Task: estimate the B3LYP-D4/C-PCM result for the first transition state in the aqueous cleavage of the Si-P bond of Si(OH)3-PH2 (a cluster model of phosphorus-doped silicon) by OH⁻ (3 further explicit waters, etchant at 1 mol/L, associative path; at this point: Si-O forms and H transfer).
Answer: Si–P distance to the leaving group 2.261 Å, magnitude of the imaginary vibrational frequency 184 1/cm, forming Si–O bond distance 2.378 Å and angle between the incoming and leaving groups at the reaction center 80 deg